## OH-terminated amorphous SiO<sub>2</sub> (4.1 OH nm⁻²), C atom (in a molecule with no bond to the surface; bonded to 3 C and Hf; one of 2 alike) of intact adsorbed Hf(MeCp)2Me(OMe), surface concentration Γ = 0.69 nm⁻²
r2SCAN on r2SCAN+rVV10 geometries results
remark: one small patch, and a learned potential made the glass; the surface is metastable, as it has a lower form
net Bader charge of the carbon atom in the ground state: -0.11 e
final-state partial charge on C from Bader analysis, including the charge of the core hole: -1.26 e
extra electrons in the adsorbate's Bader volumes with the core hole relative to the ground state (overestimate of charge transfer): 0.05
CLS_max − CLS_min for C 1s over like atoms (initial state): 0.06 eV

## pristine RuAl(110), C atom (bonded to 3 H and Si; one of 3 alike) of intact adsorbed SiMe3(OH), surface concentration Γ = 1.00 nm⁻²
r2SCAN on r2SCAN+rVV10 geometries results
net Bader charge of the carbon atom in the ground state: -0.71 e
CLS_max − CLS_min for C 1s over like atoms (initial state): 0.26 eV

## alpha-Al2O3 [R-3c], C on O's site next to interstitial H, charge -1, atom: C with 1 H at 1.08 Å and 4 Al at 1.88 to 1.97 Å, part of the defect
r2SCAN meta-GGA results
net Bader charge on C in the ground state: -2.10 e

## amorphous InGaZnO4 with 6.9 OH per nm², C atom (in CH4AlO; bonded to 3 H and Al) of the adsorbed product of the step O-AlMe2* + H2O → O-AlMe(OH)* + CH4 (earlier: AlMe3 monomer binds at O-H and loses Me as CH4), coverage 0.86 per nm²
r2SCAN on r2SCAN+rVV10 geometries results
remark: one small patch, and a learned potential made the glass; the surface is metastable, as it has a lower form; the product may have lower forms
net Bader charge of the carbon atom in the ground state: -0.74 e
final-state partial charge on C from Bader analysis, including the charge of the core hole: -1.36 e
extra electrons in the adsorbate's Bader volumes with the core hole relative to the ground state (overestimate of charge transfer): 0.11

## Cl-terminated Si(100)-(2×1) (one Cl per dimer atom), C atom (bonded to 2 H and 2 C; one of 2 alike) of intact adsorbed BuNH2, surface concentration Γ = 0.85 nm⁻²
r2SCAN on r2SCAN+rVV10 geometries results
net Bader charge of the carbon atom in the ground state: 0.03 e
final-state partial charge on C from Bader analysis, including the charge of the core hole: -1.05 e
extra electrons in the adsorbate's Bader volumes with the core hole relative to the ground state (overestimate of charge transfer): 0.09
CLS_max − CLS_min for C 1s over like atoms (initial state): 0.27 eV

## Mo(110)-(2×1) with 0.5 ML of O in threefold hollow sites, C atom (in C6H15O3Si; bonded to 2 H, O and C; one of 3 alike) of reacted Si(OEt)4 (split into C6H15O3Si (on Mo and O) and C2H5O (on Mo)), surface concentration Γ = 0.89 nm⁻²
r2SCAN on r2SCAN+rVV10 geometries results
remark: other products may be lower
net Bader charge of the carbon atom in the ground state: 0.50 e
CLS_max − CLS_min for C 1s over like atoms (initial state): 0.39 eV

## clean Ru(0001), C atom (in C14H16Ru; bonded to 3 H and C; one of 2 alike) of reacted Ru(EtCp)2 (split into C14H16Ru (on Ru) and 2 × H (on Ru)), surface concentration Γ = 0.99 nm⁻²
r2SCAN on r2SCAN+rVV10 geometries results
remark: other products may be lower
net Bader charge of the carbon atom in the ground state: -0.02 e
CLS_max − CLS_min for C 1s over like atoms (initial state): 0.30 eV